Calculated properties

Al and Te on each other's sites in Al2CTe (I-42d) (charge: 0) was studied in DFT-r2SCAN, where its energy to exchange two nearby atoms equals 5.72 eV.